DFT results

1. tetragonal Ca1 O6 V3 [P4_2/nmc]: r2SCAN+U largest atomic magnetic moment 1.60 μ_B, magnetisation μ0M 0.56 T, magnitude of the spin polarisation P at the Fermi energy 100 %, min(E_non-FM) − EFM 11 meV per magnetic atom
2. trigonal B6 Ba1 F2 O24 Si3 Y6 [P3m1], (10-10) facet: r²SCAN (remark: may be polar) specific surface energy 1.68 J/m^2
3. tetragonal Pd2 Pr1 Si2 [I4/mmm], (102) facet: r²SCAN electron work function 3.57 eV
4. monoclinic Co1 Fe1 Si2 [P2_1], (100) facet: r²SCAN (remark: on (100), next to Co) r2SCAN activation energy for dissociation of adsorbed H2 0.15 eV, r²SCAN co-adsorption energy of adjacent H2 fragments -0.60 eV, r2SCAN transition-state energy for H2 dissociation -0.54 eV
5. perovskite ErVO3, double counting: following, kelvin: 600: r2SCAN+DMFT at 600 K, paramagnetic (remark: 4f levels left out; 4f moments left out) paramagnetic DMFT band gap 1.4 eV, largest dynamically screened local magnetic moment along a single axis in the paramagnetic phase (DMFT) 1.90 μ_B, largest DMFT instantaneous local moment m_inst along the spin quantisation axis 2.11 μ_B
6. monoclinic C1 Hf1 Ti1 [C2/m], (101) facet: r²SCAN specific surface energy 1.97 J/m^2
7. trigonal Hf1 S1 Te1 [P3m1]: rev-vdW-DF2 computed bandgap energy 0.00 eV
8. hexagonal Al3 Ge2 Lu3 Pd1 [P-62m]: r2SCAN+rVV10 shear modulus 68 GPa, Young modulus 168 GPa
9. rhombohedral Co2 Ge3 Se3 [R-3]: r²SCAN formation energy from the elements -0.32 eV atom⁻¹
10. La5Sb4S [R-3m], (10-17) surface: r2SCAN+rVV10 electron work function 3.40 eV
11. rock-salt YTe [Fm-3m]: r²SCAN density 6.14 g/cc, formation energy ΔEcp relative to the most competing phases 35 meV atom⁻¹, cohesive energy 4.72 eV atom⁻¹, N(EF) 0.58 per eV per atom
12. Pb3TiO6 [Cmc21]: r²SCAN formation energy from the elements -1.72 eV atom⁻¹
13. Cu3Au-type HfRh3, (110) facet: r²SCAN specific surface energy 2.51 J/m^2
14. rhombohedral As1 Ga1 S1 Zn1 [R3m]: HSE06 computed direct band gap 1.92 eV
15. monoclinic Cs1 Ga1 P1 [C2/m]: r²SCAN density 4.37 g/cc, formation energy ΔEcp relative to the most competing phases 43 meV atom⁻¹, cohesive energy 2.79 eV atom⁻¹
16. orthorhombic Bi1 Nb1 O6 Ti1 [Pna2_1]: HSE06 cell volume per atom 12.3 Å³ per atom